MgVO$_3$ (1 1 0) surface (#63), 4.7 Å slab by HSE06 -> surface energy 1.28 J/m2
LT-TiPtGe, Bi replacing Pt (BiPt), doped with 12.5% bismuth by DSH (remark: doubtful: the moment doesn't fit the electron count, so bands are partly filled on this k-mesh) -> theoretical gap between filled and empty levels 0.000 eV, net spin moment of the cell 3.25 μB, largest spin moment on one atom 0.879 μB
MoNi$_4$ (1 0 1) surface (#87), 11.9 Å slab by r²SCAN -> work function 4.75 eV
LuMn4Al8 (C2/m), Ni substituting for Al (14-fold site), 1 in 16 by HSE06 -> density of states within about 0.4 eV of the Fermi level 0.380 states/eV per atom
Hf$_4$SbAs$_2$P (11$\bar{2}$0) surface (#187), 9.4 Å slab by HSE06 -> work function 3.98 eV
BaSrCu$_2$S$_2$F$_2$ (#99), neutral vacant F site (VF), 32-atom supercell, referenced to the pure elements by WC (remark: doubtful: it includes the strain energy of another functional's geometry) -> formation energy 6.88 eV
Fr$_3$TeSe (#174), neutral vacant Se site (VSe), 30-atom supercell, referenced to the pure elements by HSE06 (remark: doubtful: it includes the strain energy of another functional's geometry) -> formation energy 1.04 eV
Mg$_3$Nb$_6$O$_{11}$ (#164), Pb replacing Nb (PbNb), substitution level 1/12 by GAM (remark: doubtful: the moment doesn't fit the electron count, so bands are partly filled on this k-mesh) -> net spin moment of the cell 0.677 μB, largest spin moment on one atom 0.096 μB